Calculated properties

an N vacancy near the interface of pseudomorphic Al0.25Ga0.75N on GaN(0001) (6.1 Å into the Al0.25Ga0.75N from interface 1, the Ga face, (0001), of GaN against Al0.25Ga0.75N, at a site bonded to 1 Al + 3 Ga) was studied in HSE06 (remark: one site in one model; this method missed its lab check), where its Fermi-contact term A_iso for Ga-69, atom of highest spin density, q = +2 equals 82.4 MHz.

an N vacancy near the interface of SiO₂ deposited on the polar faces of GaN (5.9 Å into GaN from interface 2, N-polarity (0001̄) face of GaN touching SiO₂, 4 bonds to Ga) was studied in HSE06 (remark: one site in one model; this method missed its lab check), where its Fermi-contact term A_iso for Ga-69, atom of highest spin density, q = +2 equals 69.7 MHz.

oxygen vacancy near the Al₂O₃/GaN(0001) interface (1.1 Å from the N-face GaN (0001̄) interface (interface 2) into the amorphous Al₂O₃, bonded to 3 Al) was studied in HSE06 (remark: one site in one model; the defect moves or rebonds away from this site; this method missed its lab check), where its Fermi-contact term A_iso for Ga-69, atom of highest spin density, q = -1 equals 1890.9 MHz.

interstitial H atom in the vicinity of the a-Al₂O₃/a-InGa₃Zn₂O₈ interface (0.6 Å deep in the amorphous InGa₃Zn₂O₈ measured from interface #1, number of bonds: 1 to O for charge +1 e, 1 to Ga and 1 to Zn for charge -1 e) was studied in HSE06 (remark: one site in one model; the H stays a proton, with its electrons on the stack's own atoms; this method missed its lab check), where its Fermi-contact term A_iso for Ga-69, atom of highest spin density, q = 0 equals 3575.8 MHz.

Within HSE06, an N vacancy near the interface of Si₃N₄ deposited on the polar faces of GaN (3.9 Å into the GaN from interface 1 (Ga-face (0001) GaN against Si₃N₄), site bonded to 4 Ga) (remark: one site in one model; this method missed its lab check) is found to have a Fermi-contact term A_iso for Ga-69, atom of highest spin density, q = 0 of 2187.9 MHz.

oxygen vacancy near the a-Al₂O₃/a-InGaZnO₄ interface (d = 1.2 Å from interface 1 into a-Al₂O₃, first shell 2 Al / 1 Ga) was studied in HSE06 (remark: one site in one model; this method missed its lab check), where its Fermi-contact term A_iso for Ga-69, atom of highest spin density, q = +1 equals 2643.9 MHz.

nitrogen vacancy near the Al₂O₃/Al₀.₂₅Ga₀.₇₅N(0001) interface (in Al₀.₂₅Ga₀.₇₅N, 1.5 Å from interface 1 on its Ga face (0001) facing Al₂O₃, bonded to 1 Al and 3 Ga) was studied in HSE06 (remark: one site in one model; this method missed its lab check), where its Fermi-contact term A_iso for Ga-69, atom of highest spin density, q = -2 equals 1771.3 MHz.

Within HSE06, V_O with added H near the a-SiO₂/a-InGaZnO₄ interface (d_int = 2.2 Å (in a-InGaZnO₄, from interface #1)) (remark: one site in one model; the passivant doesn't stay bonded at the defect; its depth differs with its charge; this method missed its lab check) is found to have a Fermi-contact term A_iso for Ga-69, atom of highest spin density, q = +2 of 1501.9 MHz.